First-principles data

* orthorhombic VW3 [Immm], fixed TaW3 cell: DFT (PBEsol) bulk resistivity at room temperature 5.4 micro-ohm cm
* trigonal Pd3S3Se2Te [P3m1]: rVV10 density of states N(E) averaged over approximately E_F ± 0.2 eV 0.420 states/eV per atom